Computed values

| formula | symmetry | system | method | remark | result |
|---|---|---|---|---|---|
| a Ga vacancy near the interface of Al2SiO5 on GaN(0001) | - | 4.1 Å into the GaN from interface 2, the N face, (000-1), of GaN against Al2SiO5, at a site bonded to 4 N | HSE06 | one site in one model; this method missed its lab check | U_eff (q = 0) 0.56 eV; U_eff (q = -1) 0.39 eV |
| alpha-Al2O3 | R-3c | vacancy of O next to a vacancy of O, net spin 1 μB at charge -1 and 0 μB at charge -2 | HSE06 + one-dimensional multiphonon theory | such values missed their lab check badly, and real capture can be far faster | direct nonradiative multiphonon electron capture cross section at T = 300 K, initial charge state -1 8.9e-17 cm²; direct nonradiative multiphonon electron capture cross section at T = 150 K, initial charge state -1 2e-17 cm²; direct nonradiative multiphonon electron capture cross section at T = 450 K, initial charge state -1 1.8e-16 cm²; direct multiphonon rate coefficient for electron capture at T = 300 K into the defect with initial charge q = -1 1.7e-09 cm³/s; activation energy of the electron capture cross-section near 300 K, charge state -1 0.05 eV |
| Al2O3 on In0.5Ga0.5As(110) | - | O atom (bonded to 3 Al at 1.76 to 1.86 Å; 3.3 Å from the defect's centre; 1.7 Å into the amorphous Al2O3 from the interface) at a Ga dangling bond (backed by three As) with added F (charge 0; 0.6 Å into the In0.5Ga0.5As from the interface) in a stack | PBEsol ΔSCF on HSE06 geometries | atoms' shifts narrowly missed their lab check; one small model of the interface; the alloy is an ordered stand-in | XPS binding-energy shift of O 1s from the same atom's defect-free value -0.36 eV; O 1s core-level shift in the initial-state approximation, with respect to the same atom in the absence of the defect -0.55 eV; final-state relaxation contribution to the O 1s BE shift vs. the same atom with no defect 0.19 eV |
| amorphous In-Ga-Zn oxide (In:Ga:Zn = 3:1:1) | - | Zn atom (neighbours O at 1.89, 1.95, 2.02 and 2.06 Å; nearest metal In at 3.03 Å; 2.35 Å from the defect) at interstitial H (charge +1; as a hydroxyl; nearest metals Zn at 2.4 Å, Zn at 2.4 Å, In at 2.7 Å, In at 2.9 Å and Ga at 3.0 Å) | r²SCAN ΔSCF | not checked against measurements; a learned potential made the glass; without the cell's charged background, about 0.2 eV higher per unit of positive charge | Zn 2p core-level binding energy shift relative to the Zn average in the defect-free film 0.29 eV |
| Ta | #229 | bromine interstitial (Br_i), lowest-energy site, Br coordinated by 6 Ta, relative to gas-phase Br2 | PBEsol on rescaled r²SCAN geometries | not checked against measurements | heat of solution without zero-point correction 3.84 eV; heat of solution with the ZPE correction calculated in r2SCAN 3.88 eV |
| bare amorphous InGaZnO4 | - | reaction N2H4 → NHNH2* + H* (dissociative adsorption), 1.16 nm² cell | transition-state theory on HSE06-D3(BJ)//r²SCAN+rVV10 | r2SCAN+rVV10 missed its lab check on barriers; a lower path may exist; one patch of a glass that a learned potential made | log10 of the first-order rate constant in s⁻¹ for barrier crossing from the adsorbed state at 100 °C -0.6; log10 of the first-order rate constant in s⁻¹ for barrier crossing from the adsorbed state at 200 °C 2.2; log10 of the first-order rate constant in s⁻¹ for barrier crossing from the adsorbed state at 300 °C 4.1; log10 of the first-order rate constant in s⁻¹ for barrier crossing from the adsorbed state at 400 °C 5.5 |
| amorphous In-Ga-O with In:Ga = 1:1 | - | O atom (bonded to 2 In and 1 Ga; to 3 In and 1 Ga without the defect; 3.31 Å from the defect) at interstitial H (charge +1; as a hydroxyl; nearest metals Ga at 2.5 Å, In at 2.6 Å, In at 2.9 Å, Ga at 3.1 Å and Ga at 3.2 Å) | LAK on r²SCAN geometries | such values missed their lab check; a learned potential made the glass; the sign means little, as η is near 1 | ¹⁷O quadrupole coupling constant (C_Q) -3.89 MHz |
| free-standing ZrO2 slab (parent phase: polar orthorhombic Pca21, orientation: (010), cation layers: 5) | - | bare slab, polar direction along c | LDA on r²SCAN+rVV10 geometries | not checked against measurements; it may have no barrier to the lower form; only metastable | vacuum-level difference ΔE_vac between the two sides (absolute value) 0.13 eV |
| NiAl | Pm-3m | under a constant hydrostatic tension of 2 GPa, in shear on (110) along [001], other stresses relaxed, stress and strain counted from the hydrostatic state | r²SCAN | past the first instability in r2SCAN | true shear stress at a shear strain of 21% 17.6 GPa; true shear stress at a shear strain of 24.5% 17.9 GPa; true shear stress at a shear strain of 28% 17.6 GPa; true shear stress at a shear strain of 31.5% 16.9 GPa |
| amorphous In-Zn oxide (In:Zn = 1:2) | - | H atom (neighbours Zn at 1.81 Å (which has 3 O), Zn at 1.83 Å (3 O), Zn at 1.86 Å (3 O); nearest O at 2.71 and 2.74 Å) at an O vacancy holding one H (charge +1; as H on metal; the missing O was bonded to 4 Zn; nearest metals Zn at 1.9 Å, Zn at 1.9 Å, Zn at 2.0 Å, Zn at 2.5 Å and Zn at 3.5 Å) | HSE06 on r²SCAN geometries | such values missed their lab check, which had only other elements; a learned potential made the glass | ²H quadrupole coupling C_Q (eQV_zz/h) -0.033 MHz; electric field gradient asymmetry parameter 0.56 |
| diffusion of the interstitial H along the (211) twin boundary in C11b MoSi2 | - | - | r²SCAN | not checked against measurements | point-defect segregation energy from bulk MoSi2 (negative if exothermic) -0.66 eV |
| gas-phase protolytic ligand exchange between Ti(CH3)Cl3 and (CH3)3CNH2 forming Ti((CH3)3CNH)Cl3 and CH4 | - | - | PW6B95-D3(BJ)//ωB97X-D3(BJ) | the same calculation in ωB97M-V missed its lab check on transition metals' reaction enthalpies | enthalpy change from reactants to products at 298 K -124.4 kJ mol⁻¹ |